{"formula": "SnSi7C8", "sg": "R3m", "xc": "DFT-PBE", "a-axis lattice constant [Å]": 3.157, "c lattice constant [Å]": 62.22, "mass density [g cm⁻³]": 3.817, "average nearest-neighbor distance ⟨d_NN⟩ [Å]": 1.904, "d_min(Si–first shell) [Å]": 1.849, "longest Si–X distance (X = first-shell neighbor) [Å]": 1.928}
{"formula": "GaAsP2", "case": "isolated sheet", "xc": "DFT-PBE", "a-axis lattice constant [Å]": 3.694, "lattice parameter b [Å]": 21.32, "average nearest-neighbor distance ⟨d_NN⟩ [Å]": 2.346, "vertical distance between the top and bottom atoms [Å]": 5.240, "d_min(P–first shell) [Å]": 2.304, "longest P–X distance (X = first-shell neighbor) [Å]": 2.437}